We ran r2SCAN+rVV10 on the reaction Al* + F* + HCl(g) → AlCl* + HF(g) at a top Al atom (originally bonded to 4 F and 2 O) on amorphous AlOF (in a rebuilt form of the surface, 1.39 nm² cell) (remark: not checked against measurements; one site of one small amorphous model) and found that its ligand-uptake reaction energy is 0.23 eV.

We ran PBE0-D3(BJ) on the gas-phase reaction Bi(NEt2)3 + H2O → Bi(NEt2)2(OH) + HNEt2 (remark: not checked against measurements) and found that its reaction enthalpy at 298 K is -27.5 kJ/mol and its molar reaction entropy Δ_rS_m at 298 K and 1 bar is 45 J/(mol K).

We ran RPBE//rev-vdW-DF2 on Al(CH3)2I adsorbed on Al-terminated Al3Ta(110) (remark: the same calculation in rev-vdW-DF2 missed its lab check on binding energies; some starts fell apart, so it may be short-lived) and found that its harmonic Gibbs free energy of adsorption at 10 Pa and 200 °C is 0.75 eV, its harmonic Gibbs free energy of adsorption at 10 Pa and 300 °C is 1.04 eV and its harmonic Gibbs free energy of adsorption at 10 Pa and 400 °C is 1.32 eV.

When an O atom (neighbours Ga at 1.85 Å (which has 4 O), Ga at 1.88 Å (3 O), Zn at 2.01 Å (5 O); 2.78 Å from the defect) at an O vacancy (charge 0; the missing O was bonded to 1 In, 1 Ga and 1 Zn; nearest metals Ga at 1.4 Å, In at 1.8 Å, Zn at 2.5 Å, In at 3.5 Å and In at 3.5 Å) in amorphous oxide with a metal composition of In:Ga:Zn = 1:1:4 is calculated with DFT-r2SCAN (remark: not checked against measurements; a learned potential made the glass; with the core hole its sign may differ), the initial-state oxygen 1s core-electron binding energy minus its mean value in the film without defects is -0.30 eV and the defect-induced initial-state shift in the O 1s binding energy of the same atom is -0.30 eV.